According to transition-state theory on rev-vdW-DF2//r²SCAN+rVV10, (cyclopentadienyl)tris(dimethylamido)hafnium adsorbed on a-SiO2 in the dried state (surface concentration of free OH: 1.4/nm²) with Si sites that are strained and exposed (10 Pa gas pressure, 1.45 nm² cell) (remark: not checked against measurements; one patch of a glass that a learned potential made; the adsorbed molecule has a nearly broken bond; the slab has a lower form) has a log10 of the equilibrium site occupancy (fraction of sites) by the intact molecule at 250 °C, neglecting reactions of 0.0.